Calculated properties

Ru(0001) surface with a 1/4 ML p(2×2) oxygen adlayer in hcp hollow sites, surface Ru atom (bonded to 9 Ru, and to 2 C of the adsorbate; 1.2 Å below the adsorbate-free surface's top heavy atom) beside intact adsorbed CpH, coverage 0.99 per nm² by RPBE ΔSCF on r2SCAN+rVV10 geometries (remark: its lab check passed, but had no case like this; a bond of the surface opens) → core-level Ru 3d5/2 binding energy (from the Fermi level, calibrated to one measured line) 279.86 eV, core-level Ru 3d5/2 binding-energy shift (relative to the substrate's own line) -0.14 eV